AgTi₇ [Fm3̄m] / N12 / calculated bandgap energy 0.00 eV